Simulation summary

| crystal | functional | remark | result |
|---|---|---|---|
| bond scission of adsorbed CH$_2$OH that gives HCHO* and H* on iridium (211) | harmonic transition-state theory on optB88-vdW//rev-vdW-DF2 | the same calculation in rev-vdW-DF2 missed its lab check on barriers | 200 °C forward rate constant, log10(k/s⁻¹) 7.7; 300 °C forward rate constant, log10(k/s⁻¹) 8.5; 400 °C forward rate constant, log10(k/s⁻¹) 9.2; log10 of the reverse reaction rate per site in s⁻¹ at unit coverages and 300 °C 3.4 |
| AlI* → Al* + I* on Mo(110) | harmonic transition-state theory on optB88-vdW//rev-vdW-DF2 | the same calculation in rev-vdW-DF2 missed its lab check on barriers | 200 °C forward rate constant, log10(k/s⁻¹) 12.1; 300 °C forward rate constant, log10(k/s⁻¹) 12.1; 400 °C forward rate constant, log10(k/s⁻¹) 12.1; log10 of the reverse reaction rate per site in s⁻¹ at unit coverages and 300 °C 8.1; log10 of the reaction probability per gas-surface collision at 300 °C 0.0 |